With r²SCAN, we obtain for F_O in amorphous In-Ga-Zn-O (In:Ga:Zn = 5:1:3) (remark: a learned potential made the glass; not checked against measurements; some sites trap no further electrons; some of its traps are shallow in r2SCAN, and may ionise in a larger cell) a standard deviation over sites of the transition level (+1/-1) of 0.26 eV.
With HSE06, we obtain for a near-interface Ge vacancy in SiO₂/Si₀.₅Ge₀.₅(001) (Si₀.₅Ge₀.₅ pseudomorphic to Si) (distance into Si₀.₅Ge₀.₅ from interface 2: 9.1 Å, first coordination shell of 2 Ge and 2 Si) (remark: one site in one model; one charge is only metastable; this method missed its lab check) a vertical level above valence band of Si0.5Ge0.5 (charge -3 to -4) of 1.46 eV, a relaxation energy after the vertical transition (charge -3 to -4) of 0.17 eV, a vertical level above valence band of Si0.5Ge0.5 (charge -4 to -3) of 1.17 eV, a relaxation energy after the vertical transition (charge -4 to -3) of 0.12 eV and a mass-weighted displacement ΔQ between the charge states (-3/-4) of 3.2 amu^½ Å.
With r²SCAN, we obtain for an O atom (bonded to 3 Ga; 2.78 Å from the defect) at an O vacancy holding one H (charge -1; as H on metal; the missing O was bonded to 3 Ga; nearest metals Ga at 1.8 Å, Ga at 1.8 Å, Ga at 2.0 Å, Ga at 3.3 Å and Ga at 3.6 Å) in amorphous In-Ga oxide (In:Ga = 1:5) (remark: not checked against measurements; a learned potential made the glass; metals trap two of the electrons, and in HSE06 such forms are almost never as stable as charge +1; without the cell's charged background, about 0.2 eV higher per unit of positive charge; with the core hole its sign may differ) an initial-state O 1s binding-energy shift (relative to its element's mean in the defect-free film) of -0.67 eV and an initial-state O 1s binding-energy shift (relative to the same atom without the defect) of -0.05 eV.
Calculations on a surface As atom (bonded to 2 Ga, and to O of the adsorbate; 0.2 Å above the adsorbate-free surface's top heavy atom) beside adsorbed atomic O on clean GaAs(110) (0.74 nm⁻² coverage) with PBEsol ΔSCF on r²SCAN+rVV10 geometries (remark: its lab check passed, but had no case like this; its calibration, in a metal, may not carry over; a bond of the surface opens) yield a core-level As 3d5/2 binding energy (from the vacuum level of the adsorbate-free surface, calibrated to one measured line) of 46.27 eV.
Calculations on Hf on Al's site next to a vacancy of Al in α-Al2O3 (space group R-3c) (charge +1, spin 3/2, about C1 symmetry, nucleus: O with 3 Al at 1.87 to 1.95 Å, with the most spin) with HSE06 (remark: the ground state is unsure) yield a net p spin on the atom (in its PAW sphere) of 0.656 electrons.
With r²SCAN+rVV10, we obtain for the band of the symmetric Si-H stretch of SiH3 bonded to Si (one mode per cell) at the reacting site after the step SiH3Cl(g) → SiH3* + Cl* (at the two atoms of one dimer (bare Si and bare Si)) on otherwise H-covered Si(001)-2×1 (2.4 nm² cell) (remark: the product may have lower forms) a mean length of the stretching bonds of 1.486 Å and a Cartesian force constant between the bond's two atoms (along the bond) of 16.6 eV/Å².
Calculations on a substrate-free Hf₀.₅Zr₀.₅O₂ film 6 cation layers thick, cut parallel to the (1̄11) plane of the monoclinic P21/c crystal (Hf and Zr in alternate planes, 2×1 cell, bare, doped with 2 Y for Hf and 1 O vacancy per 88 Å² cell, dopants in the outermost cation layer) with PBEsol on r²SCAN+rVV10 geometries (remark: the same calculation in r2SCAN+rVV10 missed its lab check) yield a segregation energy from the film's middle (negative if favorable) of -1.095 eV per Y.
Calculations on an anatase cell of 16 TiO₂ units with neodymium replacing 1 of the titanium atoms and 1 H in the interstices (zero-stress geometry in Pm, lowest-energy atomic arrangement found, directions of the perfect anatase cell, taking a ≤ b) with LDA (remark: the same calculation in r2SCAN+rVV10 missed its lab check) yield a soft-mode frequency along a of 265 cm-1, a soft-mode frequency along b of 245 cm-1, a soft-mode frequency along c of 330 cm-1, a soft-mode share of the ionic permittivity along a of 0.19, a soft-mode share of the ionic permittivity along b of 0.13 and a soft-mode share of the ionic permittivity along c of 0.13.
Calculations on Al_Y-Hf_Y in C-type yttria (charge 0, spin 1/2, on the Y site with 6 O at a mean 2.28 Å and the Y site with 6 O at a mean 2.28 Å, about C1 symmetry, nucleus: Hf with 6 O at 2.00 to 2.20 Å, part of the defect, 5.19 Å from the atom with the most spin) with HSE06 yield a net spin on the atom (in its Voronoi cell) of 0.004 electrons and a net d spin on the atom (in its PAW sphere) of 0.003 electrons.
With r²SCAN+rVV10, we obtain for polar orthorhombic (Pca21) Hf0.5Zr0.5O2 with Y on 6.25% of the cation sites and Ta on 6.25% of the cation sites ((001) film at 0% biaxial strain, one quasi-random Hf14Zr14Y2Ta2O64 cell, lowest unconstrained path found for polarization reversal in 32 formula units) a volume per cation site (at the transition state) of 33.71 Å³ and a theoretical band gap (at the transition state) of 4.2 eV.
Calculations on Sn_Ga-Fᵢ in wurtzite gallium nitride (space group P6₃mc) (charge +1, spin 1/2, about C1 symmetry, nucleus: Ga with 4 N at 1.94 to 1.95 Å, 1.95 Å from the atom with the most spin) with PBEsol on HSE06 geometries yield a quadrupole coupling eQVzz/h of ⁶⁹Ga of 15.0 MHz and a net spin on the atom (in its Voronoi cell) of -0.004 electrons.
With r²SCAN+rVV10, we obtain for an MFM capacitor at 0 V (ferroelectric: tetragonal P4mm PbZr₀.₅Ti₀.₅O₃ (001), both electrodes: V (001)) (16 cation planes thick, ending in (Zr,Ti)O2 below and PbO above, ordered alloy, bcc V strained to fit the film, single domain, polarized toward the top interface, at the interface that the polarization points away from) (remark: not checked against measurements; the electrode is strained by up to 5.3%) a distance from the film's outermost cations to the electrode's first plane of 2.36 Å, a buckling of the electrode's first plane of 0.02 Å, a Bader charge of the nearer half of the electrode of 4.33 e/nm², a mean Bader charge of the film's outermost O of -1.29 e and a greatest height of the film's O beyond its outermost cations of 0.46 Å.
With r²SCAN, we obtain for a S_O center in alpha-quartz germania (space group P3₁21) (net spin moment: 1 μB for charge +1, 0 μB for charge 0) (remark: the same atoms are lower as another defect; such values missed their lab check) an emission width at 0 K (electron capture at charge +1) of 0.50 eV.
With r²SCAN+rVV10 with HSE06 band edges, we obtain for an Er_Mo center in 2H-molybdenum diselenide (remark: this method missed its lab check) a highest stable charge of 0.00 e.
With HSE06-D3(BJ) on r²SCAN+rVV10 geometries, we obtain for a lone P atom on free-standing monolayer h-BN with a four-atom defect hole consisting of one N site and its three neighbouring sites (in its as-landed position) (remark: bonds of the sheet break open) a net spin moment of 1 μB, a size of the largest atomic moment that opposes the main one (in its PAW sphere) of 0.57 μB, a size of the largest atomic moment (in its PAW sphere) of 0.59 μB and a theoretical gap between the filled and empty levels at Γ (in a periodic sheet of 68 atoms) of 1.49 eV.
With ωB97M-V/SMD//B3LYP-D4, we obtain for the second intermediate in the aqueous cleavage of the Si-O bond of Si(OH)3-OB(OH)3⁻ (a cluster model of borosilicate glass) by H2F3⁻ (3 further explicit waters, etchant at 1 mol/L, associative path; at this point: adduct) (remark: continuum solvation is poor at so high a charge) a Si-O Wiberg bond order (bond to the leaving group) of 0.35, an intrinsic atomic orbital charge on the central Si of 1.91 e, an intrinsic atomic orbital charge on the leaving O of -0.73 e and a Si-F Wiberg bond order (new bond) of 0.51.